Calculated properties

When the (11-20) surface of La3Bi2Te (space group P-3m1) (6.9 Å film) is calculated with r²SCAN, the surface energy is 0.92 J/m2.
We ran r²SCAN on aluminum-site cadmium (Cd_{Al}) (next to 6 Ni) in ZrNiCuAl (space group P-3m1) (1 out of 8) and found that its substitution energy is 1.67 eV.
When Cu substituting for Al in V2AlC MAX phase (space group P63/mmc) (25% Cu) is calculated with SG4, the density of states within about 0.4 eV of the Fermi level is 0.581 states/eV per atom.
We ran HSE06 on a neutral Ni vacancy in Ca2Ni2Zn (space group Immm) (40-atom cell, from the pure elements) (remark: doubtful: it includes the strain energy of another functional's geometry) and found that its formation energy is 0.85 eV.
When LaZn3Si (space group Fmm2) is calculated with MACE-MPA-0 (machine-learned potential), the volume is 19.2 Å³/atom.
When Na2LiCoH6 (space group P-3m1) is calculated with MACE-MPA-0 (machine-learned potential), the volume is 10.5 Å³/atom.
When Cu substituting for Zn in CdZnTe2 (space group R3m) (under -3% of biaxial strain in the (0001) plane ({111} on the underlying cubic axes), 1 in 7) is calculated with GGA-PBEsol, the lattice constant a is 4.289 Å, the lattice constant c is 22.37 Å, the mean distance from the doped site to its 4 nearest neighbours is 2.540 Å and the change in volume per atom is -0.145 %.
When the neutral zinc vacancy (V_{Zn}) (site 3 of 3) in ScZr4Zn5 (space group P4/mmm) (40 atoms per supercell) is calculated with r²SCAN, the mean outward shift of the defect site's first shell of neighbours is -0.079 Å and the largest shift of a host atom is 0.098 Å.
When tungsten-site rhenium (Re_{W}) in Ta3W2 (space group I4/mmm) (1 out of 10) is calculated with r²SCAN, the lattice constant a is 3.235 Å, the lattice constant c is 16.23 Å, the mean distance from the doped site to its 8 nearest neighbours is 2.776 Å and the change in volume per atom is -0.378 %.
When Ag2Al2SO3 (space group C2) is calculated with evGW@r2SCAN, the theoretical band gap is 2.59 eV.
We ran optB88-vdW on the (11-20) surface of FeCoNi2 (space group P-3m1) (4.9 Å film) and found that its density of states within about 0.2 eV of the Fermi level is 1.356 states/eV per atom, its spin polarisation near the Fermi level is -72.05 % and its largest spin moment on one atom is 3.083 μB.
We ran r²SCAN on nitrogen-site oxygen (O_{N}) (site 2 of 4) in ordered Sc0.625Al0.375N (space group P2/m) (1 out of 16) and found that its theoretical widest gap near the Fermi level is 0.938 eV and its theoretical gap between filled and empty levels is 0.000 eV.
We ran MACE-MPA-0 (machine-learned potential) on the IrPt3Sb8(0001) surface (space group R-3) (3.7 Å thick) and found that its surface energy is 0.56 J/m2.
When SrMg2PtIn (space group I4mm) is calculated with WC (remark: doubtful: it includes the strain energy of another functional's geometry), the formation energy is -0.53 eV/atom.
When the (10-10) surface of BaRh2Sb (space group R-3m) (7.8 Å film) is calculated with r²SCAN, the mean distance to the nearest neighbour is 2.689 Å, the distance between the film's outermost nuclei is 6.318 Å and the shortest distance between two atoms is 2.504 Å.
We ran HSE06 on a (10-10)-oriented film of Zr2CoGa3 (~9 Å thick, indexed on the ordered crystal's axes) and found that its density of states within about 0.2 eV of the Fermi level is 0.597 states/eV per atom.
We ran r²SCAN on the ordered Cd0.2Zn0.8O(100) surface (space group I-4) (3.7 Å thick) and found that its electron affinity is 4.82 eV.
We ran HSE06 on the (110) surface of GaInAs2 (space group Pmc21) (7.2 Å film) and found that its mean distance to the nearest neighbour is 2.469 Å, its distance between the film's outermost nuclei is 5.349 Å and its shortest distance between two atoms is 2.377 Å.
When the (11-20) surface of Be2Zn3Se5 (space group R3m) (7.7 Å film) is calculated with r²SCAN, the electron affinity is 3.20 eV.
We ran GGA-PBEsol on a neutral Si vacancy (site 3 of 7) in TaTi7Si7Ge (space group Pm) (32-atom cell, from the pure elements) and found that its formation energy is 1.86 eV.
When a neutral aluminum-on-yttrium antisite defect (Al_{Y}) (11-fold site) in Y6Ga2Al (space group P-62m) (27 atoms per supercell) is calculated with HSE06, the density of states within about 0.4 eV of the Fermi level is 0.763 states/eV per atom.
We ran HSE06 on P substituting for Se in CsCrSe2 (space group R-3m) (1 in 14) (remark: doubtful: it includes the strain energy of another functional's geometry) and found that its substitution energy is 2.18 eV.
When SnZnSSe (space group P3m1) is calculated with rVV10, the lowest optical phonon at the zone centre (negative if imaginary) is 17.59 cm⁻¹.
We ran r2SCAN+SOC on the NbPd2Al3(101) surface (space group P4/mmm) (8.5 Å thick) (remark: doubtful: it includes the strain energy of another functional's geometry) and found that its surface energy is 1.91 J/m2.
We ran HISS on copper-site silver (Ag_{Cu}) in V2PdCu (space group P4/mmm) (1 out of 8) and found that its density of states within about 0.4 eV of the Fermi level is 0.535 states/eV per atom.
When selenium-site phosphorus (P_{Se}) (3-fold site) in Co4InSe8 (space group I-4m2) (1 out of 16) is calculated with r²SCAN, the lattice constant a is 7.247 Å, the lattice constant c is 10.27 Å, the mean distance from the doped site to its 3 nearest neighbours is 2.148 Å and the change in volume per atom is 0.630 %.
We ran r2SCAN+rVV10 on a neutral Ni-on-Co antisite in CoNi5Si6 (space group Pmm2) (48-atom cell) and found that its density of states within about 0.4 eV of the Fermi level is 0.239 states/eV per atom.
When a nanosheet of Mg2VI6 (space group C2/m) (2-layer) is calculated with r2SCAN+rVV10, the electron affinity is 3.12 eV.
When the (110) surface of Sc3Co2Pd (space group P4/mmm) (6.7 Å film) is calculated with r²SCAN, the magnetic moment is 0.14 μB/atom.
When WAl3 (space group Fmmm) is calculated with GGA-PBEsol, the density of states within about 0.4 eV of the Fermi level is 0.650 states/eV per atom.
When the Ti3TaCoAl5(110) surface (space group P4mm) (4.0 Å thick) is calculated with r2SCAN+rVV10, the work function is 4.17 eV.
We ran HSE06 on KAt (space group Fm-3m) and found that its formation energy is -1.72 eV/atom.